Computed values

Hg3InSe4Br [#1] / r2SCAN+rVV10, averaged at 300 K / ⟨m_h*⟩: 0.41 mₑ
Na2BiCuCl6 [R3] / r²SCAN / largest e_33 over all crystal orientations: 0.25 C/m2 / highest longitudinal piezoelectric charge constant: 15.4 pC/N / highest longitudinal piezoelectric g constant: 254.3 mV m/N / maximum shear piezoelectric coefficient: 15.5 pC/N / hydrostatic piezoelectric coefficient d_h: 10.8 pC/N / maximum electromechanical coupling coefficient k_t²: 5.2 %
Li2ZnAl [#216] / r²SCAN / minimum plasma energy over polarizations: 7.22 eV / planar-surface α_s: 29 % / quasi-static Q_LSPR (−ε_1/ε_2) at 633 nm: 2.05 / power reflection coefficient at 633 nm: 68 % / visible light transmission (VLT) at 10 nm film thickness: 73 % / 633 nm reflectivity contrast between light polarizations: 0 points
NbS2 [P-3m1] / r²SCAN / largest site-resolved magnetic moment: 0.42 μ_B / μ_0M_s: 0.00 T / absolute value of the spin polarization at E_F: 0.0 % / E(lowest non-FM order) − E(FM): -7 meV per magnetic atom